ordered V$_5$In$_{0.5}$Ga$_{0.5}$ [C2/m]
functional: PET-OMAD-S (machine-learned potential)
lowest zone-centre optic mode frequency (negative when imaginary): 75.15 cm⁻¹